Q: What does the study of adsorption in the RPA (on RPBE's orbitals and r²SCAN's structures) give for the (10-14) surface of MgTiN2 in R-3m (sites: 1)?
A: The RPA adsorption energy of H is 0.05 eV.